- Zr6Si2P in P-62m, on the lattice of Zr6Al2P: GGA-PBEsol 300 K lattice-scattering resistivity in the basal plane 74.29 uOhm cm, 300 K lattice-scattering resistivity along c 16.06 uOhm cm, λ 0.180, electronic mean free path at T = 300 K 10.22 nm
- ordered Hf0.2Zr0.8 in I4/m: r²SCAN 300 K lattice-scattering resistivity in the basal plane 47.33 uOhm cm, 300 K lattice-scattering resistivity along c 48.23 uOhm cm, λ 1.193, electronic mean free path at T = 300 K 1.772 nm
- Lu2AuCuGe2 in P3m1, on the lattice of Y2AuCuGe2: GGA-PBEsol (remark: doubtful) 300 K lattice-scattering resistivity in the basal plane 45.00 uOhm cm, 300 K lattice-scattering resistivity along c 132.2 uOhm cm, λ 0.178, electronic mean free path at T = 300 K 14.53 nm
- Zr3Nb3N4 in R32, constrained to the Zr3Mo3N4 lattice: GGA-PBEsol 300 K lattice-scattering resistivity in the basal plane 59.21 uOhm cm, 300 K lattice-scattering resistivity along c 83.86 uOhm cm, λ 0.528, electronic mean free path at T = 300 K 2.854 nm
- W2TaB2 in P4/mbm: r²SCAN 300 K lattice-scattering resistivity in the basal plane 26.11 uOhm cm, 300 K lattice-scattering resistivity along c 43.34 uOhm cm, λ 0.769, electronic mean free path at T = 300 K 3.951 nm
- AuInTe2 in R3m: GGA-PBEsol (remark: doubtful) 300 K lattice-scattering resistivity in the basal plane 101.5 uOhm cm, 300 K lattice-scattering resistivity along c 151.3 uOhm cm, λ 0.349, electronic mean free path at T = 300 K 6.138 nm
- PdAuSn2 in P-3m1: r²SCAN 300 K lattice-scattering resistivity in the basal plane 10.96 uOhm cm, 300 K lattice-scattering resistivity along c 16.72 uOhm cm, λ 0.480, electronic mean free path at T = 300 K 9.647 nm
- YPtZnAl2 in I4mm: r²SCAN 300 K lattice-scattering resistivity in the basal plane 17.03 uOhm cm, 300 K lattice-scattering resistivity along c 22.07 uOhm cm, λ 0.483, electronic mean free path at T = 300 K 6.747 nm
- Ga2NAs in P3m1, (0001) biaxial strain, ε = +1%: r²SCAN 300 K lattice-scattering resistivity in the basal plane 44.76 uOhm cm, 300 K lattice-scattering resistivity along c 74.87 uOhm cm, λ 0.245, electronic mean free path at T = 300 K 13.45 nm
- LaGa6Pd in P4/mmm: r²SCAN 300 K lattice-scattering resistivity in the basal plane 18.94 uOhm cm, 300 K lattice-scattering resistivity along c 43.79 uOhm cm, λ 0.463, electronic mean free path at T = 300 K 8.257 nm
- HfNb5C3N3 in P3m1: r²SCAN 300 K lattice-scattering resistivity in the basal plane 74.26 uOhm cm, 300 K lattice-scattering resistivity along c 66.19 uOhm cm, λ 0.489, electronic mean free path at T = 300 K 3.706 nm
- Nb2SiC in P63/mmc, constrained to the Nb2GaC lattice: GGA-PBEsol 300 K lattice-scattering resistivity in the basal plane 17.80 uOhm cm, 300 K lattice-scattering resistivity along c 33.53 uOhm cm, λ 0.631, electronic mean free path at T = 300 K 4.894 nm
- BaZnGa in P-6m2: r²SCAN (remark: doubtful: two programs disagree under PBEsol) 300 K lattice-scattering resistivity in the basal plane 33.68 uOhm cm, 300 K lattice-scattering resistivity along c 313.5 uOhm cm, λ 0.633
- B3N2As in P3m1: GGA-PBEsol 300 K lattice-scattering resistivity in the basal plane 14.20 uOhm cm, 300 K lattice-scattering resistivity along c 25.05 uOhm cm, λ 0.423, electronic mean free path at T = 300 K 11.57 nm
- Nb3Ta4Mo in P4/mmm: r²SCAN 300 K lattice-scattering resistivity in the basal plane 15.99 uOhm cm, 300 K lattice-scattering resistivity along c 23.28 uOhm cm, λ 1.035, electronic mean free path at T = 300 K 3.356 nm
- Ag2In in R3m: GGA-PBEsol 300 K lattice-scattering resistivity in the basal plane 6.939 uOhm cm, 300 K lattice-scattering resistivity along c 6.485 uOhm cm, λ 0.368, electronic mean free path at T = 300 K 15.15 nm
- SrHfCu4Al2 in P-6m2: r²SCAN 300 K lattice-scattering resistivity in the basal plane 18.99 uOhm cm, 300 K lattice-scattering resistivity along c 105.5 uOhm cm, λ 0.323, electronic mean free path at T = 300 K 7.091 nm
- SrPtAs in P-6m2: r²SCAN 300 K lattice-scattering resistivity in the basal plane 24.63 uOhm cm, 300 K lattice-scattering resistivity along c 211.1 uOhm cm, λ 0.706, electronic mean free path at T = 300 K 4.292 nm
- Ti3Zn2Ga in P4/mmm: r²SCAN 300 K lattice-scattering resistivity in the basal plane 23.68 uOhm cm, 300 K lattice-scattering resistivity along c 43.40 uOhm cm, λ 0.481, electronic mean free path at T = 300 K 4.234 nm
- TiTaZn4 in P4/mmm, constrained to the TiVZn4 lattice: GGA-PBEsol 300 K lattice-scattering resistivity in the basal plane 8.023 uOhm cm, 300 K lattice-scattering resistivity along c 22.50 uOhm cm, λ 0.282, electronic mean free path at T = 300 K 12.16 nm
- AgLaSn in P4/nmm: r²SCAN (remark: doubtful) 300 K lattice-scattering resistivity in the basal plane 54.77 uOhm cm, 300 K lattice-scattering resistivity along c 112.2 uOhm cm, λ 0.223, electronic mean free path at T = 300 K 7.325 nm
- BaRhGe3 in I4mm: r²SCAN 300 K lattice-scattering resistivity in the basal plane 30.27 uOhm cm, 300 K lattice-scattering resistivity along c 25.10 uOhm cm, λ 0.415, electronic mean free path at T = 300 K 8.177 nm
- Hf2RhAl3 in R-3m: r²SCAN 300 K lattice-scattering resistivity in the basal plane 33.19 uOhm cm, 300 K lattice-scattering resistivity along c 19.39 uOhm cm, λ 0.370, electronic mean free path at T = 300 K 5.753 nm
- ZrZnAl2 in P4/mmm: GGA-PBEsol 300 K lattice-scattering resistivity in the basal plane 6.781 uOhm cm, 300 K lattice-scattering resistivity along c 5.679 uOhm cm, λ 0.170, electronic mean free path at T = 300 K 23.97 nm